orthorhombic Rb2VI5Br [Fmm2] | r2SCAN+U+rVV10 | Vzz(Rb): 1.06 ×10²¹ V/m² | quadrupole asymmetry parameter for rubidium: 0.29 | Rb NQCC (absolute value): 3.43 MHz | highest nuclear quadrupole resonance frequency of rubidium: 1.74 MHz | Vzz(V): -6.61 ×10²¹ V/m² | quadrupole asymmetry parameter for vanadium: 0.29
hexagonal PdGe [P63/mmc] | r²SCAN | Vzz(Pd): -7.08 ×10²¹ V/m² | quadrupole asymmetry parameter for palladium: 0.00 | Pd NQCC (absolute value): 113 MHz | highest nuclear quadrupole resonance frequency of palladium: 33.9 MHz | Vzz(Ge): -0.32 ×10²¹ V/m² | quadrupole asymmetry parameter for germanium: 0.00
monoclinic In(TeO3)F [P21/c] | r2SCAN+rVV10 | Vzz(F): -5.42 ×10²¹ V/m² | quadrupole asymmetry parameter for fluorine: 0.69
tetragonal BaSrMn2O5 [P4/mmm] | r2SCAN+U | Vzz(Ba): 6.88 ×10²¹ V/m² | quadrupole asymmetry parameter for barium: 0.00 | Ba NQCC (absolute value): 39.3 MHz | highest nuclear quadrupole resonance frequency of barium: 19.6 MHz | Vzz(Sr): -8.08 ×10²¹ V/m² | quadrupole asymmetry parameter for strontium: 0.00
monoclinic Na2CuZnF6 [P21/c] | r2SCAN+U | Vzz(Na): -0.60 ×10²¹ V/m² | quadrupole asymmetry parameter for sodium: 0.09 | Na NQCC (absolute value): 1.51 MHz | highest nuclear quadrupole resonance frequency of sodium: 0.756 MHz | Vzz(Cu): 28.9 ×10²¹ V/m² | quadrupole asymmetry parameter for copper: 0.24
trigonal KNaPbF6 [P-31c] | r²SCAN | Vzz(K): -0.135 ×10²¹ V/m² | quadrupole asymmetry parameter for potassium: 0.00 | K NQCC (absolute value): 0.197 MHz | highest nuclear quadrupole resonance frequency of potassium: 0.098 MHz | Vzz(Na): 0.44 ×10²¹ V/m² | quadrupole asymmetry parameter for sodium: 0.00
orthorhombic Sr2ZnSe3 [Pnma] | r2SCAN+rVV10 | Vzz(Zn): -1.69 ×10²¹ V/m² | quadrupole asymmetry parameter for zinc: 0.25 | Zn NQCC (absolute value): 4.97 MHz | highest nuclear quadrupole resonance frequency of zinc: 1.47 MHz
tetragonal BaAu2Sn2 [P4/nmm] | r²SCAN | Vzz(Ba): 2.66 ×10²¹ V/m² | quadrupole asymmetry parameter for barium: 0.00 | Ba NQCC (absolute value): 15.2 MHz | highest nuclear quadrupole resonance frequency of barium: 7.58 MHz
MgV4O8 [Pm] | r2SCAN+U | Vzz(Mg): -2.13 ×10²¹ V/m² | quadrupole asymmetry parameter for magnesium: 0.54 | Mg NQCC (absolute value): 10.3 MHz | highest nuclear quadrupole resonance frequency of magnesium: 2.93 MHz
orthorhombic Ba2Ag [Pnma] | r²SCAN | Vzz(Ag): -1.91 ×10²¹ V/m² | quadrupole asymmetry parameter for silver: 0.78
La2YZn2Ga2 [R-3m] | r²SCAN | Vzz(Zn): 5.00 ×10²¹ V/m² | quadrupole asymmetry parameter for zinc: 0.00 | Zn NQCC (absolute value): 14.7 MHz | highest nuclear quadrupole resonance frequency of zinc: 4.42 MHz | Vzz(Ga): 1.90 ×10²¹ V/m² | quadrupole asymmetry parameter for gallium: 0.00
hexagonal ErGa2 [P6/mmm] | r²SCAN | Vzz(Ga): 0.60 ×10²¹ V/m² | quadrupole asymmetry parameter for gallium: 0.00 | Ga NQCC (absolute value): 2.49 MHz | highest nuclear quadrupole resonance frequency of gallium: 1.24 MHz
tetragonal Ag2SnCl4 [I41/amd] | r2SCAN+rVV10 | Vzz(Ag): -4.47 ×10²¹ V/m² | quadrupole asymmetry parameter for silver: 0.99 | Vzz(Sn): 9.33 ×10²¹ V/m² | quadrupole asymmetry parameter for tin: 0.00 | Vzz(Cl): 2.92 ×10²¹ V/m² | quadrupole asymmetry parameter for chlorine: 0.94
tetragonal KLi2VO4 [I-42m] | r²SCAN | Vzz(O): -1.83 ×10²¹ V/m² | quadrupole asymmetry parameter for oxygen: 0.78 | O NQCC (absolute value): 1.14 MHz | highest nuclear quadrupole resonance frequency of oxygen: 0.311 MHz
orthorhombic La4Au2N [Cmce] | r²SCAN | Vzz(N): 0.98 ×10²¹ V/m² | quadrupole asymmetry parameter for nitrogen: 0.03 | N NQCC (absolute value): 0.484 MHz | highest nuclear quadrupole resonance frequency of nitrogen: 0.366 MHz
cubic CrIrBe4 [F-43m] | r²SCAN | Vzz(Cr): 0.00 ×10²¹ V/m² | Vzz(Ir): 0.00 ×10²¹ V/m² | Vzz(Be): -0.09 ×10²¹ V/m² | quadrupole asymmetry parameter for beryllium: 0.00 | Be NQCC (absolute value): 0.112 MHz | highest nuclear quadrupole resonance frequency of beryllium: 0.056 MHz